Formula & Space group & Case & Functional & Remark & Result \\
\hline
ZnGaInO$_{4}$ & P2/m, monoclinic & Al-vacancy pair (Al$_{Ga}$–V$_{O}$), Ga and Zn ordered in rows, charge +2, C1 symmetry, local vibrational mode: the 3rd highest of 4, mostly of atoms other than the defect's Al & RPBE at r2SCAN's lattice & its lab check passed, but had no case like this; the structure may be metastable in r2SCAN; may lie within the host's longitudinal optical band & harmonic wavenumber 725 cm-1 \\
GaN & - & Mg-Sc pair (Mg$_{Ga}$–Sc$_{Ga}$), charge -1, Cs symmetry, local vibrational mode: the highest of 3, in a phonon gap & HSE06 at r2SCAN's lattice & its lab check passed, but had no case like this & harmonic wavenumber 382 cm-1 \\
hydroxylated α-Al$_{2}$O$_{3}$(0001) with a bridging OH density of 15.3 nm⁻² & - & band of the rock of CH3 bonded to Si (mixed with the bend of OH bonded to two Al; the highest in wavenumber of 3 such; 3 modes per cell) at the reacting site after the step O-H* + SiMe3Cl → O-SiMe3* + HCl, 1.4 nm² cell & HSE06-D3(BJ) & such values missed their lab check in r2SCAN+rVV10; the product may have lower forms & harmonic wavenumber (intensity-weighted mean) 843 cm-1 \\
gaseous NiH2⁻ & - & doublet, anion of: nickel dihydride & ωB97X-D3(BJ) & - & harmonic wavenumber (mode 1 of 4 in ascending order) 654 cm-1; harmonic wavenumber (mode 2 of 4 in ascending order) 655 cm-1; harmonic wavenumber (mode 3 of 4 in ascending order) 1454 cm-1; harmonic wavenumber (mode 4 of 4 in ascending order) 1626 cm-1 \\
gaseous RuO2I & - & name: iododioxoruthenium & ωB97X-D3(BJ) & - & harmonic wavenumber (mode 1 of 6 in ascending order) 129 cm-1; harmonic wavenumber (mode 2 of 6 in ascending order) 140 cm-1; harmonic wavenumber (mode 3 of 6 in ascending order) 226 cm-1; harmonic wavenumber (mode 4 of 6 in ascending order) 352 cm-1; harmonic wavenumber (mode 5 of 6 in ascending order) 1012 cm-1; harmonic wavenumber (mode 6 of 6 in ascending order) 1084 cm-1 \\
Q³ α-cristobalite SiO$_{2}$(101) surface (4.9 SiOH nm⁻²) & - & band of the antisymmetric N-H stretch of NH2 bonded to Hf (one mode per cell) at the reacting site after the step O-HfCl3* + NH3 → O-HfCl2(NH2)* + HCl (earlier: HfCl4 binds at O-H and loses Cl as HCl), 1.6 nm² cell & r2SCAN+rVV10 & such values missed their lab check in r2SCAN+rVV10; the product may have lower forms & harmonic wavenumber 3565 cm-1; anharmonic wavenumber (Morse estimate) 3408 cm-1; harmonic wavenumber with D in place of H 2625 cm-1 \\
bixbyite In$_{2}$O$_{3}$ & Ia-3, cubic & N-vacancy pair (N$_{O}$–V$_{In}$), charge +2, C1 symmetry, further mode above the host's phonon bands: the 2nd highest of 4, largest on an O with 3 In as neighbours & r²SCAN & the defect has a further local mode, which wasn't calculated & harmonic wavenumber 673 cm-1 \\
ZnO & - & C at the O position, charge -1, Cs symmetry, local vibrational mode: the 3rd highest of 3 & RPBE at r2SCAN's lattice & its lab check passed, but had no case like this; may lie within the host's longitudinal optical band & harmonic wavenumber 593 cm-1 \\
dimerized Si(100) slab (2×1 reconstruction, one terminal H per dimer atom) & - & band of the Ru-C stretch of CH bonded to two C and Ru (mixed with the motion of the slab's own bonds; Ru-Si stretch of Si bonded to Ru and four Si; the lower in wavenumber of 2 such; one mode per cell) at the reacting site after the step Si-H* + RuCp2 → Si-Ru(C5H5)* + CpH, 1.2 nm² cell & rev-vdW-DF2 & the product may have lower forms; less sure, as it couples to atoms that were held & harmonic wavenumber 334 cm-1 \\
Ge(100)-(2×1) surface made up of H–Ge–Ge–OH dimers with all OH groups on one side of the row & - & gain peak (mostly the twist of CH2 bonded to C and N) in the infrared difference spectrum (after less before, reacting groups only, field normal to the surface, 20 cm-1 line width) of the step O-H* + Hf(NEtMe)4 → O-Hf(NEtMe)3* + HNEtMe, 1.3 nm² cell & r2SCAN+rVV10 & the product may have lower forms & harmonic wavenumber 1332 cm-1 \\
monoclinic HfO$_{2}$ & P2$_{1}$/c, monoclinic & N-N pair (N$_{i}$–N$_{i}$), charge +2, at a 3-fold site of O, C1 symmetry, local vibrational mode: the 2nd highest of 4 & RPBE at r2SCAN's lattice & its lab check passed, but had no case like this & harmonic wavenumber 1195 cm-1 \\
Mo(110) (clean) & - & band of the scissor of NH2 bonded to two Mo (one mode per cell) at the reacting site after the step NH3 → NH2* + H* (NH3 dissociates at a bond to H), 1.1 nm² cell & r2SCAN+rVV10 & such values missed their lab check in r2SCAN+rVV10; the product may have lower forms & harmonic wavenumber 1544 cm-1; harmonic wavenumber with D in place of H 1139 cm-1 \\